Task: estimate the r²SCAN+rVV10 result for the reaction OH* + MeOH → OMe* + H2O (surface group's replacement) on amorphous InGaZnO4 with 6.9 OH per nm² (1.16 nm² cell) (remark: one patch of a glass that a learned potential made).
Answer: length of the new gallium–oxygen bond in the reaction product 1.80 Å and length of the new hydrogen–oxygen bond in the reaction product 0.97 Å

Task: estimate the r²SCAN+rVV10 result for the reaction O-H* + Ga(NMe2)3 → O-Ga(NMe2)2* + HNMe2 (first ligand exchange) on hydroxylated monoclinic HfO2(-111) with 2.3 terminal and 2.3 bridging OH/nm² (1.31 nm² cell) (remark: the reference surface relaxed to a lower form; the surface rearranged as it relaxed).
Answer: r(Ga-O), bond formed, in the product geometry 1.93 Å